First-principles data

According to r²SCAN shifted to the HSE06 gap, sodium calcium fluoride (Na<sub>2</sub>Ca<sub>2</sub>F<sub>7</sub>) (P-4m2, #115) has a direct-transition absorption coefficient α(589 nm) of 9.4 per μm.
According to r²SCAN+rVV10 shifted to the HSE06 gap, C<sub>28</sub>H<sub>22</sub>Cl<sub>4</sub>O<sub>4</sub> (P-1, #2) has a direct-transition absorption coefficient α(589 nm) of 26 per μm.
According to r²SCAN shifted to the HSE06 gap, Rb<sub>2</sub>Ag(CO<sub>3</sub>)<sub>2</sub> (C2/m, #12) has a direct-transition absorption coefficient α(589 nm) of 43 per μm.
At the r²SCAN+U shifted to the HSE06 gap level, Mg2Ti4O9 (P-3c1) shows a direct-transition absorption coefficient α(589 nm) of 26 per μm.
According to r²SCAN+rVV10 shifted to the HSE06 gap, OsBr<sub>5</sub>Cl (P-1, #2) has a direct-transition absorption coefficient α(589 nm) of 29 per μm.
At the r²SCAN+rVV10 shifted to the HSE06 gap level, CsAt<sub>2</sub>F (P4/mmm, #123) shows a direct-transition absorption coefficient α(589 nm) of 0.60 per μm and a maximum theoretical PV efficiency for a 0.5-micrometer-thick absorber (direct absorption only) of 12.1 %.
According to r²SCAN+rVV10 shifted to the HSE06 gap, beta-technetium(III) chloride has a direct-transition absorption coefficient α(589 nm) of 31 per μm.
According to r²SCAN+U shifted to the HSE06 gap, CaCrSiO<sub>5</sub> (C2/c, #15) has a direct-transition absorption coefficient α(589 nm) of 66 per μm.
At the r²SCAN shifted to the HSE06 gap level, potassium thallium osmium oxide (K<sub>3</sub>Tl<sub>3</sub>OsO<sub>8</sub>) (C2/m, #12) shows a direct-transition absorption coefficient α(589 nm) of 34 per μm.
According to r²SCAN+rVV10 shifted to the HSE06 gap, Li2Cu2Br5 (P-1) has a direct-transition absorption coefficient α(589 nm) of 9.8 per μm.
At the r²SCAN+rVV10 shifted to the HSE06 gap level, Ca2GeSe3 (Immm) shows a direct-transition absorption coefficient α(589 nm) of 16 per μm.
At the r²SCAN shifted to the HSE06 gap + SOC level, Bi2S2BrCl (Pmm2) shows a direct-transition absorption coefficient α(589 nm) of 30 per μm.
According to r²SCAN+rVV10 shifted to the HSE06 gap, cesium manganese americium selenide (CsMnAmSe<sub>3</sub>) (Cmcm, #63) has a direct-transition absorption coefficient α(589 nm) of 8.0 per μm.
At the r²SCAN+U shifted to the HSE06 gap level, MgV<sub>4</sub>O<sub>4</sub>(PO<sub>4</sub>)<sub>4</sub> (P-1, #2) shows a direct-transition absorption coefficient α(589 nm) of 11 per μm.
According to r²SCAN+rVV10 shifted to the HSE06 gap, Rb<sub>2</sub>UOS<sub>3</sub> (Immm, #71) has a direct-transition absorption coefficient α(589 nm) of 14 per μm.
At the r²SCAN shifted to the HSE06 gap level, calcium tungsten nitride (CaWN<sub>3</sub>) (C2/m, #12) shows a direct-transition absorption coefficient α(589 nm) of 7.8 per μm.
At the r²SCAN+U shifted to the HSE06 gap level, MgCr2O2(PO4)2 (P1) shows a direct-transition absorption coefficient α(589 nm) of 9.9 per μm and a maximum theoretical PV efficiency for a 0.5-micrometer-thick absorber (direct absorption only) of 33.3 %.
At the r²SCAN shifted to the HSE06 gap level, magnesium tin oxide (MgSn<sub>2</sub>O<sub>3</sub>) (Pnma, #62) shows a direct-transition absorption coefficient α(589 nm) of 3.7 per μm.
According to r²SCAN shifted to the HSE06 gap, PuClF (P-6m2, #187) has a direct-transition absorption coefficient α(589 nm) of 23 per μm.
According to r²SCAN shifted to the HSE06 gap + SOC, Zr<sub>2</sub>At<sub>3</sub>Cl<sub>3</sub> (Amm2, #38) has a direct-transition absorption coefficient α(589 nm) of 15 per μm.
According to r²SCAN+U shifted to the HSE06 gap, gold chromium oxide (AuCrO<sub>4</sub>) (P2<sub>1</sub>/m, #11) has a direct-transition absorption coefficient α(589 nm) of 19 per μm.
At the r²SCAN shifted to the HSE06 gap level, cesium rubidium mercury fluoride (Cs<sub>2</sub>RbHg<sub>3</sub>F<sub>12</sub>) (C2, #5) shows a direct-transition absorption coefficient α(589 nm) of 16 per μm.
At the r²SCAN shifted to the HSE06 gap level, aluminum plutonium oxide (Al<sub>4</sub>Pu<sub>4</sub>O<sub>11</sub>) (Pm, #6) shows a direct-transition absorption coefficient α(589 nm) of 21 per μm.
At the r²SCAN shifted to the HSE06 gap level, KIr(PO4)2 (C2/m) shows a direct-transition absorption coefficient α(589 nm) of 39 per μm.
At the r²SCAN+U shifted to the HSE06 gap level, lithium nickel cobalt oxide (Li<sub>5</sub>Ni<sub>3</sub>Co<sub>2</sub>O<sub>10</sub>) (P-1, #2) shows a direct-transition absorption coefficient α(589 nm) of 14 per μm.
At the r²SCAN shifted to the HSE06 gap level, AcFeIO<sub>6</sub> (P312, #149) shows a direct-transition absorption coefficient α(589 nm) of 19 per μm.
At the r²SCAN shifted to the HSE06 gap level, Na2Hg2IrO6 (C2/m) shows a direct-transition absorption coefficient α(589 nm) of 3.7 per μm.
According to r²SCAN+rVV10 shifted to the HSE06 gap, barium europium chloride (Ba<sub>2</sub>EuCl<sub>7</sub>) (P2<sub>1</sub>/c, #14) has a direct-transition absorption coefficient α(589 nm) of 7.8 per μm.
At the r²SCAN shifted to the HSE06 gap level, magnesium indium vanadium sulfide (MgInVS<sub>4</sub>) (Imma, #74) shows a direct-transition absorption coefficient α(589 nm) of 6.7 per μm and a maximum theoretical PV efficiency for a 0.5-micrometer-thick absorber (direct absorption only) of 21.5 %.
At the r²SCAN+rVV10 shifted to the HSE06 gap level, gallium monobromide (GaBr) (C2/m, #12) shows a direct-transition absorption coefficient α(589 nm) of 15 per μm.
According to r²SCAN shifted to the HSE06 gap, LiTaSeS (P6<sub>3</sub>mc, #186) has a direct-transition absorption coefficient α(589 nm) of 13 per μm.
According to r²SCAN shifted to the HSE06 gap, sodium manganese titanium sulfide (NaMnTiS<sub>3</sub>) (P-1, #2) has a direct-transition absorption coefficient α(589 nm) of 11 per μm.